Simulation summary

tetragonal Zr2IrNi3Si4 (space group #115), -0.5% (001) biaxial strain by DFT (r2SCAN) => cell volume per atom 13.9 Å3/atom
monoclinic Mg3Y2Lu2Co2 (space group #12), C2/m-ordered, unlike-pair fraction 42% by DFT (r2SCAN) => cell volume per atom 23.1 Å3/atom